Simulation summary

- cubic CrIn2LiCl6 (space group Fm-3m, #225): r²SCAN+U magnetic moment per atom 0.00 Bohr magnetons per atom
- LaYZr2 (space group P4mm): r2SCAN meta-GGA magnetic moment per atom 0.00 Bohr magnetons per atom
- orthorhombic InTi4N (space group Cmcm, #63): r2SCAN meta-GGA magnetic moment per atom 0.05 Bohr magnetons per atom
- Cr3NiRh4 (space group I4/mmm): r2SCAN meta-GGA magnetic moment per atom 0.00 Bohr magnetons per atom
- Sc2Co5ZnB2 (space group P4/mbm): r2SCAN meta-GGA magnetic moment per atom 0.03 Bohr magnetons per atom
- monoclinic Ti2ZrTe4 (space group C2/m, #12): r²SCAN+rVV10 magnetic moment per atom 0.23 Bohr magnetons per atom
- trigonal ZrPdF6 (space group P-31c, #163): r2SCAN meta-GGA magnetic moment per atom 0.00 Bohr magnetons per atom
- triclinic Zr9ScO20 (space group P1, #1): r2SCAN meta-GGA magnetic moment per atom 0.03 Bohr magnetons per atom
- cubic Al20Cr2Ca (space group Fd-3m, #227): r2SCAN meta-GGA magnetic moment per atom 0.14 Bohr magnetons per atom
- tetragonal ScBaSb (space group I4/mmm, #139): r²SCAN+rVV10 magnetic moment per atom 0.30 Bohr magnetons per atom
- orthorhombic Zn2CoZr (space group Pmmn, #59): r2SCAN meta-GGA magnetic moment per atom 0.00 Bohr magnetons per atom
- monoclinic CoRbCsCl4 (space group P2_1/m, #11): r²SCAN+U+rVV10 magnetic moment per atom 0.00 Bohr magnetons per atom